Computed values

r2SCAN run on Pt8Ba4As3P (C222, #21) finished: mean bond length at the As site for 4-fold coordination = 2.418 angstrom
r2SCAN run on Ac2Cd2AsPO2 (Imma) finished: mean bond length at the As site for 4-fold coordination = 2.767 angstrom
r2SCAN run on SbAs3N4O4 (P1, #1) finished: mean bond length at the As site for 4-fold coordination = 1.754 angstrom
r2SCAN run on Al4In8P6Sb5As (Cm, #8) finished: mean bond length at the As site for 4-fold coordination = 2.558 angstrom, mean bond length at the Sb site for 4-fold coordination = 2.743 angstrom
HSE06 run on Ga8N2As3PSb2 (C2, #5) finished: mean bond length at the As site for 4-fold coordination = 2.453 angstrom, mean bond length at the P site for 4-fold coordination = 2.388 angstrom
r2SCAN run on Cs4Mg2Pb2AsP3 (Fmm2) finished: mean bond length at the As site for 4-fold coordination = 2.922 angstrom
r2SCAN run on Ga3In3P2Sb3As (P1, #1) finished: mean bond length at the As site for 4-fold coordination = 2.565 angstrom
HSE06 run on AlGa3P2SbAs (P1, #1) finished: mean bond length at the As site for 4-fold coordination = 2.472 angstrom
HSE06 run on Na6AsPS8 (Pm, #6) finished: mean bond length at the As site for 4-fold coordination = 2.162 angstrom, mean bond length at the P site for 4-fold coordination = 2.040 angstrom
PBEsol run on GaIn3Sb3As (Pm, #6) finished: mean bond length at the As site for 4-fold coordination = 2.639 angstrom, mean bond length at the Sb site for 4-fold coordination = 2.779 angstrom
HSE06 run on Al8Cd2Sb2AsP5Se2 (Pm, #6) finished: mean bond length at the As site for 4-fold coordination = 2.481 angstrom, mean bond length at the P site for 4-fold coordination = 2.413 angstrom
r2SCAN run on Au4K2AsPSe8 (P222, #16) finished: mean bond length at the As site for 4-fold coordination = 2.365 angstrom
r2SCAN run on Al7P4Sb2As (P1, #1) finished: mean bond length at the As site for 4-fold coordination = 2.466 angstrom
r2SCAN run on AgSi2As3 (Cc, #9) finished: mean bond length at the As site for 4-fold coordination = 2.441 angstrom
r2SCAN run on Bi2Mg4Ba4SbAsH4 (Pm, #6) finished: mean bond length at the As site for 4-fold coordination = 2.722 angstrom
r2SCAN run on Al3InP2As2 (Cm, #8) finished: mean bond length at the As site for 4-fold coordination = 2.481 angstrom
HSE06 run on Mg2Ge2PSb2As (C2, #5) finished: mean bond length at the As site for 4-fold coordination = 2.569 angstrom, mean bond length at the Sb site for 4-fold coordination = 2.696 angstrom
r2SCAN run on AuAsO4 (C2/c, #15) finished: mean bond length at the As site for 4-fold coordination = 1.711 angstrom
PBEsol run on Ga2AlAsP2 (C2221) finished: mean bond length at the As site for 4-fold coordination = 2.438 angstrom
HSE06 run on In2Al6AsPSb6 (Cm) finished: mean bond length at the As site for 4-fold coordination = 2.575 angstrom, mean bond length at the P site for 4-fold coordination = 2.513 angstrom
r2SCAN run on In8Cu2Li2As3PS8 (Pm, #6) finished: mean bond length at the As site for 4-fold coordination = 2.599 angstrom, mean bond length at the P site for 4-fold coordination = 2.532 angstrom
HSE06 run on ScNaAs2O7 (C2, #5) finished: mean bond length at the As site for 4-fold coordination = 1.691 angstrom
r2SCAN run on HfZrTiNi4As2P2 (Pm) finished: mean bond length at the As site for 4-fold coordination = 2.431 angstrom, mean bond length at the P site for 4-fold coordination = 2.298 angstrom
HSE06 run on Al4Ga3InAs8 (C2, #5) finished: mean bond length at the As site for 4-fold coordination = 2.482 angstrom